DFT results

When GeTi₃O₈ (C2, monoclinic) is calculated with PBE, the D_calc is 1.996 g/cm^3, the average nearest-neighbor distance is 1.789 Å, the unit cell dimension a is 8.305 Å, the cell parameter along the b axis is 8.306 Å, the unit-cell edge length c is 8.303 Å and the conventional unit cell angle β is 90.01 deg.